With r2SCAN, we obtain for intermetallic CaLa3Ir (P-1) a volume per atom of 36.6 Å³ per atom. Calculations on the strontium bismuth ruthenium oxide Sr2BiRuO6 (C2/m) with r2SCAN yield a volume per atom of 14.3 Å³ per atom. With r2SCAN+rVV10, we obtain for the calcium manganese antimonide CaMn2Sb2 (P-3m1) a volume per atom of 26.0 Å³ per atom. With r2SCAN+rVV10, we obtain for K4Ta2S11 (P-1) a volume per atom of 26.1 Å³ per atom.